Calculated properties

| Compound | Symmetry | Method | Remark | Magnetic moment [μB/atom] |
|---|---|---|---|---|
| MoNi9Zn2 | P4/mmm | r2SCAN | the magnetic order is undecided | 0.00 |
| Sc6O5 | C2/m | r2SCAN | - | 0.00 |
| Sc4CoRu3 | I4/mmm | r2SCAN | - | 0.00 |
| SrZnBi2 | I4/mmm | PBEsol | - | 0.00 |
| Cu4CdZnSn2S8 | P-42m | HSE06 | - | 0.00 |
| rutile ZnF2 | - | r2SCAN+rVV10 | - | 0.00 |
| Sc3Bi2Te | P-3m1 | r2SCAN | - | 0.00 |
| Nd2RhGe3 | Pmm2 | r2SCAN+rVV10 | 4f moments left out | 0.00 |
| CaYBiS4 | P2/m | r2SCAN+rVV10 | - | 0.00 |
| La3Ni3Sn | Cmcm | r2SCAN | - | 0.00 |
| Ho2Hg3Pb3 | Pmmm | r2SCAN | 4f moments left out | 0.00 |
| Cr2Ga | I4/mmm | r2SCAN | - | 0.00 |
| Tl2BaO2 | R-3m | r2SCAN+rVV10 | - | 0.00 |
| Pd3Ga | Pm-3m | r2SCAN | - | 0.00 |
| In17Al6O33(BO3) | P1 | r2SCAN | - | 0.00 |
| K3As2Te4 | P21/c | r2SCAN | - | 0.00 |